r2SCAN+rVV10 predicts that ZrSnS₄ (space group C2/m) has an average partial charge on zirconium by Bader partitioning of 2.22 e, an average partial charge on tin by Bader partitioning of 1.70 e and an average partial charge on sulfur by Bader partitioning of -0.98 e.
DFT-r2SCAN predicts that YTi₆Ge₄ (space group R3̄m) has a magnetization of 0.37 T and a spin polarisation P(E_F) of -37 %.
r2SCAN+rVV10 shifted to the HSE06 gap predicts that WP₄O₁₃ (space group P1̄) has a static refractive index n(0) of 1.87, an ε_∞ of 3.48, a refractive index n (λ = 589 nm) of 1.94, a birefringence in the long-wavelength limit of 0.132, a birefringence Δn at 589 nm of 0.168 and a reciprocal dispersive power of 15.
r2SCAN+rVV10 shifted to the HSE06 gap gives CuUBr₆ (space group C2) a static refractive index n(0) of 2.18, an ε_∞ of 4.74, a refractive index n (λ = 589 nm) of 2.20, a birefringence in the long-wavelength limit of 0.286, a birefringence Δn at 589 nm of 0.205 and a direct absorption edge (α = 1 μm⁻¹) of 1.90 eV.
DFT-r2SCAN gives TiTa₃Co₂ (space group Fmm2) a plasma frequency ω_p of 2.71 eV, an RMS Fermi velocity of 2.31 ×10⁵ m/s, an interconnect figure of merit ρλ of 16.9 ×10⁻¹⁶ Ω m², a minimum plasma energy ħω_p of 2.62 eV, a largest principal plasma frequency of 2.78 eV and a ρλ product along the best axis of 16.0 ×10⁻¹⁶ Ω m².
DFT-r2SCAN gives Sr₂IrZn₇ (space group P4̄m2) a 400–700 nm absorption cross section per volume of a sphere in water in the small-particle limit of 24 μm²/μm³ and a 700–1350 nm absorption cross section per volume of a sphere in water in the small-particle limit of 3.8 μm²/μm³.
DFT-r2SCAN gives the 193Ir Mössbauer spectrum of La₂Ir₄ZnSi₃ (space group P4̄m2) a ⟨δ⟩ relative to Ir metal of 0.64 mm/s.
DFT-HSE06 gives K₆OCl₄ (space group R3̄c) a calculated minimum direct energy gap of 3.23 eV and a calculated SOC-corrected band gap of 3.23 eV.